Calculated properties

When gallium in the (001) face of silicon at +3.5 percent strain with the antimony chemical potential set to Δμ = −0.385 eV is calculated with r²SCAN, the E_surf is 0.663 J m⁻², the chemical potential for surface clearing is -1.15 eV, the distance to the nearest boundary in the phase diagram is 0.69 eV and the E_seg is -0.509 eV.
When silicon in the (001) face of germanium at +1.5 percent strain with the iodine chemical potential set to Δμ = −0.34 eV is calculated with VASP (PBE), the E_surf is 0.634 J m⁻², the average surface stress τ_avg is -0.547 N/m, the distance to the nearest boundary in the phase diagram is 0.13 eV and the E_seg is -0.0989 eV.